{"formula": "wet-etch cleavage of the Ge–O bond of Ge(GeH3)2(OH)–OGeH3 (Ge native-oxide cluster model) by HF(aq)", "case": "3 added explicit waters, c(etchant) = 1 mol/L, along the associative path", "xc": "B3LYP-D4/C-PCM", "remark": "this method missed its lab check", "free energy difference at 25 °C between the two points that fix the ωB97M-V barrier (upper minus lower) [kJ/mol]": 47.5}
{"formula": "the aqueous cleavage of the Si-O bond of Si(OH)3-OC(O)CH3 (a cluster model of deposited SiO2) by acid hydrolysis with H3O⁺", "case": "3 further explicit waters, etchant at 1 mol/L, associative path", "xc": "B3LYP-D4/C-PCM", "remark": "this method missed its lab check; probably too high, as the hydronium must stay beside the bond", "free energy difference at 25 °C between the two points that fix the ωB97M-V barrier (upper minus lower) [kJ/mol]": 61.8}